Computed values

rhombohedral Cs3Ag3Bi2 in R-3m, No. 166 / DFT (r2SCAN) / magnetization M 0.00 μB per atom
cubic TiPdAuIn in F-43m, No. 216 / DFT (r2SCAN) / magnetization M 0.00 μB per atom
orthorhombic Fe4OTe5 in Pmc2_1, No. 26 / DFT (r2SCAN) / magnetization M 0.00 μB per atom
monoclinic BaV3Rh5 in P2_1/m, No. 11 / DFT (r2SCAN) (remark: the magnetic order is undecided) / magnetization M 0.19 μB per atom
monoclinic Zr2Nb2C3 in C2/m, No. 12 / DFT (r2SCAN) / magnetization M 0.00 μB per atom
tetragonal YCo3Ag3 in P4/nmm, No. 129 / DFT (r2SCAN) / magnetization M 0.77 μB per atom
tetragonal SrCoSi in P4/nmm, No. 129 / DFT-PBEsol / magnetization M 0.00 μB per atom
Fe14O19(OH)4·H2O in C2 / r2SCAN+U+rVV10 / magnetization M 0.00 μB per atom
rhombohedral CrVO3 in R3c, No. 161 / r2SCAN+U (remark: the magnetic order is undecided) / magnetization M 0.00 μB per atom
In2Sn3Si2 in P1 / DFT (r2SCAN) / magnetization M 0.00 μB per atom
monoclinic GeSiON2 in Cm, No. 8 / DFT (r2SCAN) / magnetization M 0.00 μB per atom
triclinic RuWO5 in P-1, No. 2 / r2SCAN+rVV10 / magnetization M 0.07 μB per atom
orthorhombic TaWCo4B2 in Amm2, No. 38 / DFT (r2SCAN) / magnetization M 0.00 μB per atom
cubic Pa6GaSi in Fm-3m, No. 225 / DFT (r2SCAN) / magnetization M 0.00 μB per atom
orthorhombic Cu2Se3 in Cmc2_1, No. 36 / r2SCAN+rVV10 / magnetization M 0.00 μB per atom
orthorhombic Na2MgMn2P2F2 in Cmce, No. 64 / DFT (r2SCAN) / magnetization M 0.00 μB per atom
triclinic ZrMo2O5 in P-1, No. 2 / DFT (r2SCAN) / magnetization M 0.00 μB per atom
tetragonal Zr6Si in I4/mcm, No. 140 / DFT (r2SCAN) / magnetization M 0.00 μB per atom
tetragonal DyPtAu in I4mm, No. 107 / DFT (r2SCAN) (remark: 4f moments left out) / magnetization M 0.00 μB per atom
monoclinic KBaMnFeVO5(PO4) in C2/m, No. 12 / r2SCAN+U / magnetization M 0.00 μB per atom
thiospinel CoRh2S4 in Fd-3m, No. 227 / DFT (r2SCAN) / magnetization M 0.00 μB per atom
cubic Ca6GaGeN2 in Fm-3m, No. 225 / DFT-PBEsol / magnetization M 0.00 μB per atom
hexagonal TiVGe in P-62m, No. 189 / revTPSS / magnetization M 0.23 μB per atom
Sc2GeSe4 in Fd-3m / r2SCAN+rVV10 / magnetization M 0.00 μB per atom